DFT (r2SCAN) predicts that the recoil ejection of H2O from the surface of HF-modified hydroxylated m-HfO<sub>2</sub>(-111) (2.3 terminal + 2.3 bridging OH/nm², plus 6.1 HF/nm²) (kick along the outward normal to the group H2O as a whole, which has no covalent bonds to the surface and whose O is outermost, 1.31 nm² cell at 0 K) (remark: not checked against measurements) has an energy cost of removing a neutral H<sub>2</sub>O group with both fragment and surface held rigid of 0.91 eV.